DFT results

Formula & Space group & System & Method & Result & experiment \\
\hline
fcc palladium & - & pressurized to 3 GPa & r2SCAN & DOS near E$_{F}$ (about ±0.2 eV) 2.038 states/eV per atom; mean Fermi speed 2.976 10⁵ m/s; melting point 1714 K & Pd (Fm-3m) at ambient pressure: melting point 1550 °C (rounded to nearest 10 C) \\
Heusler MnCo2Si & Fm-3m & - & r2SCAN & DOS near E$_{F}$ (about ±0.2 eV) 0.273 states/eV per atom; mean Fermi speed 5.816 10⁵ m/s; near-E$_{F}$ spin polarization 98.91 %; Hill-averaged shear modulus G$_{H}$ 128.9 GPa; Young's modulus E in the Hill approximation 327.5 GPa; C$_{11}$ 355.1 GPa & - \\
PbGe$_{3}$ & R3m & - & LAK & DOS near E$_{F}$ (about ±0.2 eV) 0.128 states/eV per atom & - \\
AuGa$_{2}$ & Fm$\bar{3}$m & - & PBE & DOS near E$_{F}$ (about ±0.2 eV) 0.325 states/eV per atom; mean Fermi speed 11.32 10⁵ m/s; Hill-averaged shear modulus G$_{H}$ 17.36 GPa; Young's modulus E in the Hill approximation 48.16 GPa; C$_{11}$ 86.07 GPa; C$_{12}$ 63.95 GPa & - \\